{"formula": "CTe3O", "sg": "Cm", "xc": "DFT-LDA", "DOS within ~0.2 eV of EF [states/eV per atom]": 0.316}
{"formula": "Mo", "sg": "Im-3m", "case": "at 8 GPa", "xc": "r2SCAN meta-GGA", "DOS within ~0.2 eV of EF [states/eV per atom]": 0.562, "Fermi velocity averaged over the Fermi surface [10⁵ m/s]": 8.539}
{"formula": "Ta3W2C5", "sg": "I4/mmm", "case": "+1.6% (001) biaxial strain", "xc": "DFT (PBE)", "DOS within ~0.2 eV of EF [states/eV per atom]": 0.398, "E(ε) − E(0) [meV per atom]": 13.69, "avg. in-plane stress (+ = tension) [GPa]": 11.90}
{"formula": "NbWS4", "sg": "P-6m2", "xc": "r²SCAN+rVV10", "DOS within ~0.2 eV of EF [states/eV per atom]": 0.412}
{"formula": "FeI2", "case": "free-standing 2D crystal", "xc": "DFT-LDA", "DOS within ~0.2 eV of EF [states/eV per atom]": 1.303, "electron spin polarization in an energy window around EF [%]": -94.47, "maximum local spin moment [Bohr magnetons]": 3.229}
{"formula": "AgAu2Sn", "sg": "Pmm2", "case": "+2.4% strain applied along the [010] axis", "xc": "r2SCAN meta-GGA", "DOS within ~0.2 eV of EF [states/eV per atom]": 0.278}
{"formula": "TaS2", "case": "free-standing 2D crystal, in-plane εxx = εyy = +4%", "xc": "r2SCAN meta-GGA", "DOS within ~0.2 eV of EF [states/eV per atom]": 0.640, "average in-plane stress σ2D (+ tensile, − compressive) [N/m]": 4.150}
{"formula": "SnTiN2", "sg": "R-3m", "xc": "DFT (PBEsol)", "DOS within ~0.2 eV of EF [states/eV per atom]": 0.173, "Fermi velocity averaged over the Fermi surface [10⁵ m/s]": 2.925}
{"formula": "Pt2PdNiSi4", "sg": "Pm", "xc": "WC", "DOS within ~0.2 eV of EF [states/eV per atom]": 0.297}
{"formula": "ordered Mo2Ga0.5Al0.5C", "sg": "P-6m2", "xc": "DFT (PBE)", "DOS within ~0.2 eV of EF [states/eV per atom]": 0.543}
{"formula": "TlIn3SbBi3", "sg": "Amm2", "case": "+3% biaxial strain in the (001) plane", "xc": "r2SCAN meta-GGA", "DOS within ~0.2 eV of EF [states/eV per atom]": 0.344, "avg. in-plane stress (+ = tension) [GPa]": 1.294}
{"formula": "LiCo2GaO4", "sg": "C2/m", "xc": "revPBE", "remark": "doubtful", "DOS within ~0.2 eV of EF [states/eV per atom]": 0.079}
{"formula": "Ni3Au3Sn2", "sg": "Pm", "xc": "DFT (PBE)", "DOS within ~0.2 eV of EF [states/eV per atom]": 0.551}
{"formula": "Na2Nb2O3Te3", "sg": "R3m", "xc": "PW91", "remark": "doubtful", "DOS within ~0.2 eV of EF [states/eV per atom]": 0.369}
{"formula": "CdSnS2", "sg": "P4mm", "xc": "r²SCAN+rVV10", "remark": "doubtful", "DOS within ~0.2 eV of EF [states/eV per atom]": 0.067}
{"formula": "cubic perovskite SrCoO3", "sg": "Pm-3m", "case": "+1% (001) biaxial strain", "experiment": "SrCoO3 (cubic perovskite, Pm-3m): ordered moment 2.5 μB (single crystal, for Co, high-pressure synthesis)", "xc": "LAK", "DOS within ~0.2 eV of EF [states/eV per atom]": 0.503, "electron spin polarization in an energy window around EF [%]": -60.59, "maximum local spin moment [Bohr magnetons]": 2.546}